Simulation summary

Ti2SbN [P63/mmc, hexagonal]
functional: r²SCAN
number of electrons in occupied 3d states per Ti atom: 2.8
centre of gravity of the occupied Ti 3d states with respect to the Fermi energy: -2.51 eV
number of electrons in occupied 5s states per Sb atom: 1.6
centre of gravity of the occupied Sb 5s states with respect to the Fermi energy: -10.14 eV
number of electrons in occupied 5p states per Sb atom: 3.6
centre of gravity of the occupied Sb 5p states with respect to the Fermi energy: -3.79 eV

β-Zn2(SeO3)Cl2
functional: r2SCAN+rVV10
number of electrons in occupied 3d states per Zn atom: 10
occupied Zn 3d band center relative to the valence band maximum: -4.46 eV
number of electrons in occupied 4p states per Se atom: 2.1
occupied Se 4p band center relative to the valence band maximum: -4.87 eV
number of electrons in occupied 3p states per Cl atom: 5.7
occupied Cl 3p band center relative to the valence band maximum: -1.33 eV

URe2 [Cmcm, orthorhombic]
functional: r²SCAN
number of electrons in occupied 6d states per U atom: 3.0
centre of gravity of the occupied U 6d states with respect to the Fermi energy: -2.91 eV
number of electrons in occupied 5f states per U atom: 2.9
centre of gravity of the occupied U 5f states with respect to the Fermi energy: -0.87 eV
number of electrons in occupied 5d states per Re atom: 5.8
centre of gravity of the occupied Re 5d states with respect to the Fermi energy: -2.92 eV

Ba9Sn3N2 [P-3m1, trigonal]
functional: r²SCAN
number of electrons in occupied 2p states per N atom: 4.7
centre of gravity of the occupied N 2p states with respect to the Fermi energy: -2.30 eV

scheelite-type EuMoO4
functional: r²SCAN
number of electrons in occupied 5d states per Eu atom: 0.8
centre of gravity of the occupied Eu 5d states with respect to the Fermi energy: -6.27 eV
number of electrons in occupied 4f states per Eu atom: 6.7
centre of gravity of the occupied Eu 4f states with respect to the Fermi energy: -0.21 eV
number of electrons in occupied 4d states per Mo atom: 3.5
centre of gravity of the occupied Mo 4d states with respect to the Fermi energy: -7.21 eV

Y5Mg8Cu5 [Pmma]
functional: r²SCAN
number of electrons in occupied 4d states per Y atom: 2.4
centre of gravity of the occupied Y 4d states with respect to the Fermi energy: -1.62 eV
number of electrons in occupied 3d states per Cu atom: 9.8
centre of gravity of the occupied Cu 3d states with respect to the Fermi energy: -3.18 eV

CdGaSbO5 [C2/c, monoclinic]
functional: r²SCAN
number of electrons in occupied 4d states per Cd atom: 9.9
occupied Cd 4d band center relative to the valence band maximum: -6.18 eV
number of electrons in occupied 4s states per Ga atom: 0.5
occupied Ga 4s band center relative to the valence band maximum: -5.52 eV
number of electrons in occupied 4p states per Ga atom: 0.8
occupied Ga 4p band center relative to the valence band maximum: -3.32 eV

Tl3NpSb2Te6 [C2/m, monoclinic]
functional: r2SCAN+rVV10
number of electrons in occupied 5s states per Sb atom: 1.9
occupied Sb 5s band center relative to the valence band maximum: -8.84 eV
number of electrons in occupied 5p states per Sb atom: 2.6
number of electrons in occupied 5s states per Te atom: 1.7
occupied Te 5s band center relative to the valence band maximum: -10.98 eV
number of electrons in occupied 5p states per Te atom: 4.3

MnFe2Co3Sn6 [P2/m, monoclinic]
functional: r²SCAN
number of electrons in occupied 5s states per Sn atom: 1.5
centre of gravity of the occupied Sn 5s states with respect to the Fermi energy: -8.01 eV
number of electrons in occupied 5p states per Sn atom: 2.8
centre of gravity of the occupied Sn 5p states with respect to the Fermi energy: -3.68 eV

LaBiSe3 [Pnma, orthorhombic]
functional: r2SCAN+rVV10
number of electrons in occupied 5d states per La atom: 1.8
number of electrons in occupied 4f states per La atom: 0.2
occupied La 4f band center relative to the valence band maximum: -1.55 eV
number of electrons in occupied 6s states per Bi atom: 2.0
occupied Bi 6s band center relative to the valence band maximum: -10.27 eV
number of electrons in occupied 6p states per Bi atom: 2.2

NaB(OH)4 [P212121, orthorhombic]
functional: r²SCAN
number of electrons in occupied 1s states per H atom: 0.4
occupied H 1s band center relative to the valence band maximum: -5.73 eV
number of electrons in occupied 2p states per B atom: 1.1
occupied B 2p band center relative to the valence band maximum: -5.03 eV
number of electrons in occupied 2p states per O atom: 5.0
occupied O 2p band center relative to the valence band maximum: -2.62 eV

C11H11CdN3O8 [P-1]
functional: r2SCAN+rVV10
number of electrons in occupied 2p states per N atom: 3.0
occupied N 2p band center relative to the valence band maximum: -5.57 eV
number of electrons in occupied 1s states per H atom: 0.5
occupied H 1s band center relative to the valence band maximum: -6.61 eV

BaMnF4 [I4/mcm, tetragonal]
functional: r2SCAN+U
number of electrons in occupied 5p states per Ba atom: 5.9
occupied Ba 5p band center relative to the valence band maximum: -10.89 eV
number of electrons in occupied 3d states per Mn atom: 5.1
occupied Mn 3d band center relative to the valence band maximum: -2.50 eV
number of electrons in occupied 2p states per F atom: 5.8
occupied F 2p band center relative to the valence band maximum: -3.97 eV

Ti2CoPt2CuZn2 [P-4m2, tetragonal]
functional: r²SCAN
number of electrons in occupied 3d states per Ti atom: 3.0
centre of gravity of the occupied Ti 3d states with respect to the Fermi energy: -2.45 eV
number of electrons in occupied 3d states per Co atom: 7.8
centre of gravity of the occupied Co 3d states with respect to the Fermi energy: -2.35 eV
number of electrons in occupied 5d states per Pt atom: 9.0
centre of gravity of the occupied Pt 5d states with respect to the Fermi energy: -4.16 eV

PuFeAl [C2/m, monoclinic]
functional: r²SCAN
number of electrons in occupied 3p states per Al atom: 2.0
centre of gravity of the occupied Al 3p states with respect to the Fermi energy: -2.44 eV

WPt9Ga2 [P4/mmm, tetragonal]
functional: r²SCAN
number of electrons in occupied 4p states per Ga atom: 2.1
centre of gravity of the occupied Ga 4p states with respect to the Fermi energy: -5.09 eV

CaRuIn5 [P4/mmm, tetragonal]
functional: r²SCAN
number of electrons in occupied 4d states per Ru atom: 7.6
centre of gravity of the occupied Ru 4d states with respect to the Fermi energy: -1.74 eV
number of electrons in occupied 5s states per In atom: 1.2
centre of gravity of the occupied In 5s states with respect to the Fermi energy: -5.49 eV
number of electrons in occupied 5p states per In atom: 2.1
centre of gravity of the occupied In 5p states with respect to the Fermi energy: -2.94 eV

In2ZrBr2Cl4 [C2/m, monoclinic]
functional: r2SCAN+rVV10
number of electrons in occupied 5s states per In atom: 2.0
occupied In 5s band center relative to the valence band maximum: -2.02 eV
number of electrons in occupied 5p states per In atom: 0.7
number of electrons in occupied 4d states per Zr atom: 2.4
number of electrons in occupied 4p states per Br atom: 5.3
occupied Br 4p band center relative to the valence band maximum: -2.14 eV

type IV KGdP4O12
functional: r²SCAN
number of electrons in occupied 3p states per K atom: 6.0
occupied K 3p band center relative to the valence band maximum: -10.96 eV
number of electrons in occupied 5d states per Gd atom: 1.1
occupied Gd 5d band center relative to the valence band maximum: -3.36 eV
number of electrons in occupied 4f states per Gd atom: 7.0
occupied Gd 4f band center relative to the valence band maximum: -1.77 eV

FrLiCdPo2 [I-4m2]
functional: r2SCAN+rVV10
number of electrons in occupied 4d states per Cd atom: 10
occupied Cd 4d band center relative to the valence band maximum: -8.35 eV
number of electrons in occupied 6p states per Po atom: 5.1
occupied Po 6p band center relative to the valence band maximum: -1.41 eV

CeFe4B4 [P42/n]
functional: r²SCAN
number of electrons in occupied 2p states per B atom: 2.6
centre of gravity of the occupied B 2p states with respect to the Fermi energy: -3.99 eV

La3Ge3Si2 [Cmcm]
functional: r²SCAN
number of electrons in occupied 4p states per Ge atom: 2.7
centre of gravity of the occupied Ge 4p states with respect to the Fermi energy: -3.11 eV
number of electrons in occupied 3p states per Si atom: 2.7
centre of gravity of the occupied Si 3p states with respect to the Fermi energy: -3.29 eV

Fe3(BO3)F3 [P63/m, hexagonal]
functional: r2SCAN+U
number of electrons in occupied 3d states per Fe atom: 6.2
occupied Fe 3d band center relative to the valence band maximum: -3.25 eV
number of electrons in occupied 2p states per B atom: 1.0
occupied B 2p band center relative to the valence band maximum: -6.30 eV
number of electrons in occupied 2p states per O atom: 5.1
occupied O 2p band center relative to the valence band maximum: -4.76 eV

CsZn4SbO7 [P63mc, hexagonal]
functional: r²SCAN
number of electrons in occupied 5p states per Sb atom: 1.1
occupied Sb 5p band center relative to the valence band maximum: -4.79 eV
number of electrons in occupied 2p states per O atom: 5.3
occupied O 2p band center relative to the valence band maximum: -2.48 eV

Cs2PbPdCl6 [Fm-3m]
functional: r2SCAN+rVV10
number of electrons in occupied 5p states per Cs atom: 6.0
occupied Cs 5p band center relative to the valence band maximum: -7.65 eV
number of electrons in occupied 6s states per Pb atom: 1.9
occupied Pb 6s band center relative to the valence band maximum: -7.00 eV
number of electrons in occupied 6p states per Pb atom: 1.4
number of electrons in occupied 4d states per Pd atom: 8.6

SrRh2InSn [P4/nmm]
functional: r²SCAN
number of electrons in occupied 5s states per Sn atom: 1.4
centre of gravity of the occupied Sn 5s states with respect to the Fermi energy: -7.98 eV
number of electrons in occupied 5p states per Sn atom: 2.8
centre of gravity of the occupied Sn 5p states with respect to the Fermi energy: -3.08 eV

BaCa2Ti2H14 [I4/mmm]
functional: r²SCAN
number of electrons in occupied 5p states per Ba atom: 6.0
occupied Ba 5p band center relative to the valence band maximum: -11.90 eV
number of electrons in occupied 3d states per Ti atom: 3.0
occupied Ti 3d band center relative to the valence band maximum: -1.90 eV
number of electrons in occupied 1s states per H atom: 1.4
occupied H 1s band center relative to the valence band maximum: -2.69 eV

TiVMoZn [P4mm, tetragonal]
functional: r²SCAN
number of electrons in occupied 3d states per Ti atom: 3.0
centre of gravity of the occupied Ti 3d states with respect to the Fermi energy: -1.63 eV
number of electrons in occupied 3d states per V atom: 4.0
centre of gravity of the occupied V 3d states with respect to the Fermi energy: -1.62 eV
number of electrons in occupied 4d states per Mo atom: 5.5
centre of gravity of the occupied Mo 4d states with respect to the Fermi energy: -2.13 eV

Sr3AgBiO6 [R-3c, rhombohedral]
functional: r²SCAN
number of electrons in occupied 2p states per O atom: 5.2
occupied O 2p band center relative to the valence band maximum: -2.04 eV

NaNbS2 [P63/mmc]
functional: r²SCAN
number of electrons in occupied 4d states per Nb atom: 4.2
number of electrons in occupied 3p states per S atom: 4.7
occupied S 3p band center relative to the valence band maximum: -4.41 eV

Zr5Zn4 [P63/mcm, hexagonal]
functional: r²SCAN
number of electrons in occupied 4d states per Zr atom: 3.4
centre of gravity of the occupied Zr 4d states with respect to the Fermi energy: -1.43 eV
number of electrons in occupied 3d states per Zn atom: 9.9
centre of gravity of the occupied Zn 3d states with respect to the Fermi energy: -7.05 eV

Ca2RhAu3Ge4 [P-4m2, tetragonal]
functional: r²SCAN
number of electrons in occupied 4d states per Rh atom: 8.5
centre of gravity of the occupied Rh 4d states with respect to the Fermi energy: -2.53 eV
number of electrons in occupied 5d states per Au atom: 9.6
centre of gravity of the occupied Au 5d states with respect to the Fermi energy: -5.51 eV
number of electrons in occupied 4s states per Ge atom: 1.6
centre of gravity of the occupied Ge 4s states with respect to the Fermi energy: -8.82 eV